r2SCAN with HSE06's shift gives Sb$_{0.57}$Te$_{0.28}$Se$_{0.15}$ glass (remark: a learned potential made the glass; this method failed a lab check: Tauc gap, between like materials) a calculated band gap energy by the Tauc method of 0.404 eV. r2SCAN+rVV10 predicts that Al$_{0.56}$Lu$_{0.33}$Ti$_{0.11}$O$_x$ glass (remark: a learned potential made the glass; this method failed its lab check; its conductivities tend to be low) has a 100 K thermal conductivity by the Allen-Feldman (AF) method of 0.367 W/(m K), a 150 K thermal conductivity by the Allen-Feldman (AF) method of 0.549 W/(m K), a 200 K thermal conductivity by the Allen-Feldman (AF) method of 0.693 W/(m K), a 250 K thermal conductivity by the Allen-Feldman (AF) method of 0.801 W/(m K), a 400 K thermal conductivity by the Allen-Feldman (AF) method of 0.983 W/(m K) and a 500 K thermal conductivity by the Allen-Feldman (AF) method of 1.04 W/(m K). r2SCAN+rVV10 gives silicon yttrium aluminum oxynitride glass (Si$_{0.81}$Y$_{0.14}$Al$_{0.05}$O$_{0.655}$N$_{0.833}$) (remark: a learned potential made the glass) a mass density (ρ) of 3.218 g/cm^3, a Young's modulus of 153.460 GPa, an average number of nearest neighbors per cation of 4.310, a mean nearest-neighbour bond distance of 1.839 Å and a formation energy relative to the pure elements of -1.961 eV/atom. HSE06 predicts that the Ag$_{i}$ defect in germanium-oxygen glass (33.3 at.% Ge and 66.7 at.% O) (arithmetic mean over sites) (remark: this method missed its lab check; a learned potential made the glass) has a vertical (Franck–Condon) +2 → +1 transition level above the VBM of 1.50 eV, a vertical transition level (+2 → +1), depth below the conduction band minimum of 3.73 eV, a vertical (Franck–Condon) 0 → +1 transition level above the VBM of 2.24 eV, a vertical transition level (0 → +1), depth below the conduction band minimum of 2.99 eV, a vertical (Franck–Condon) -1 → 0 transition level above the VBM of 2.43 eV and a vertical transition level (-1 → 0), depth below the conduction band minimum of 2.80 eV. r2SCAN+rVV10 predicts that Al$_{0.74}$Y$_{0.15}$Ti$_{0.11}$O$_x$ glass (remark: a learned potential made the glass) has an average Al Born effective charge Z* of 2.85 e, an average O Born effective charge Z* of -2.02 e, an average Ti Born effective charge Z* of 4.32 e and an average Y Born effective charge Z* of 3.69 e. r2SCAN+rVV10 gives amorphous Si64B18H13C5 at 2.414 g/cm³ (remark: a learned potential made the glass; this method failed its lab check; its conductivities tend to be low) a 100 K thermal conductivity by the Allen-Feldman (AF) method of 0.416 W/(m K), a 150 K thermal conductivity by the Allen-Feldman (AF) method of 0.554 W/(m K), a 200 K thermal conductivity by the Allen-Feldman (AF) method of 0.636 W/(m K), a 250 K thermal conductivity by the Allen-Feldman (AF) method of 0.686 W/(m K), a 400 K thermal conductivity by the Allen-Feldman (AF) method of 0.753 W/(m K) and a 500 K thermal conductivity by the Allen-Feldman (AF) method of 0.771 W/(m K). r2SCAN gives amorphous FeCoZr (atomic ratio Fe:Co:Zr = 58:28:14) (remark: a learned potential made the glass; some cells are partly ordered; this method failed its lab check) a lattice thermal conductivity κ$_L$ at 300 K of 0.83 W/(m K). r2SCAN+rVV10 gives Ge$_{0.49}$Se$_{0.31}$In$_{0.2}$ glass (remark: a learned potential made the glass; this method failed its lab check; its conductivities tend to be low) a 600 K thermal conductivity by the Allen-Feldman (AF) method of 0.248 W/(m K). r2SCAN+rVV10 predicts that amorphous Ge22Sb18Se60 (remark: a learned potential made the glass) has a mass density (ρ) of 4.722 g/cm^3, a Young's modulus of 20.168 GPa, a mean coordination of 2.667, a mean nearest-neighbour bond distance of 2.504 Å and a formation energy relative to the pure elements of -0.185 eV/atom. r2SCAN+rVV10 gives amorphous Si65Al22Y13 oxynitride with 48% N (remark: a learned potential made the glass) a mass density (ρ) of 3.268 g/cm^3, a Young's modulus of 161.150 GPa, an average number of nearest neighbors per cation of 4.402, a mean nearest-neighbour bond distance of 1.862 Å and a formation energy relative to the pure elements of -2.176 eV/atom. r2SCAN with HSE06's shift predicts that Ta$_{0.62}$Hf$_{0.28}$Zr$_{0.1}$O$_x$ glass (remark: a learned potential made the glass) has a calculated band gap energy by the Tauc method of 4.876 eV and a refractive index (633 nm) of 2.090. r2SCAN gives B$_2$CH$_2$ glass (mass density 1.297 g cm⁻³) (remark: a learned potential made the glass) a low-frequency dielectric constant of 4.967. r2SCAN+rVV10 predicts that amorphous Ge42As7Te29Se22 (remark: a learned potential made the glass) has a mass density (ρ) of 5.092 g/cm^3, a Young's modulus of 25.345 GPa, a mean coordination of 2.927, a mean nearest-neighbour bond distance of 2.574 Å and a formation energy relative to the pure elements of -0.010 eV/atom. r2SCAN+rVV10 predicts that amorphous C85Si15 at 2.808 g/cm³ (remark: a learned potential made the glass; this method failed its lab check; its conductivities tend to be low) has an Allen-Feldman thermal conductivity at 300 K of 1.47 W/(m K) and a thermal diffusivity α at 300 K of 0.716 mm²/s. r2SCAN+rVV10 predicts that amorphous Ga24Sb18Se33Te25 (remark: a learned potential made the glass) has a harmonic phonon specific heat at 100 K of 0.192 J/(g K), a harmonic phonon specific heat at 150 K of 0.223 J/(g K), a harmonic phonon specific heat at 200 K of 0.237 J/(g K), a harmonic phonon specific heat at 250 K of 0.244 J/(g K), a harmonic phonon specific heat at 300 K of 0.248 J/(g K) and a harmonic phonon specific heat at 400 K of 0.252 J/(g K). r2SCAN+rVV10 gives silicon calcium aluminum oxynitride glass (Si$_{0.57}$Ca$_{0.22}$Al$_{0.21}$O$_{1.198}$N$_{0.318}$) (remark: a learned potential made the glass) an average Al Born effective charge Z* of 2.69 e, an average Ca Born effective charge Z* of 2.38 e, an average N Born effective charge Z* of -2.11 e, an average O Born effective charge Z* of -1.81 e and an average Si Born effective charge Z* of 3.09 e.